| formula | symmetry | case | theory | work function [eV] |
|---|---|---|---|---|
| Ta2W3Si10 | C2/m | (110) surface | r2SCAN | 4.87 |
| Ti5N2 | C2/c | (310) surface | r2SCAN | 3.66 |